Calculated properties

With r2SCAN+D3(BJ), we obtain for triclinic C6H22Br4N2Sn (P-1) (at 1 GPa) a volume per atom of 10.6 Å^3/atom.

Calculations on rhombohedral OsNiF6 (R-3) with MS-PBEl yield an electronic density of states near the Fermi level (within about 0.2 eV) of 0.625 states/eV per atom, a spin polarisation near the Fermi level of -100 % and a max. atomic spin moment m_s of 1.730 μB.

With GGA-PBEsol, we obtain for orthorhombic AgCrF5 (Immm) (spins alternating (001) planes) (remark: doubtful: the average over energy may be far from the value at the Fermi level itself, and can even change the other way) an electronic density of states near the Fermi level (within about 0.4 eV) of 0.609 states/eV per atom.

With r2SCAN+rVV10, we obtain for monoclinic BiCrCl6 (C2) (on the lattice of BiCrBr6) a harmonic average of the effective mass of holes over crystal directions of 4.006 m₀ and a max. atomic spin moment m_s of 2.830 μB.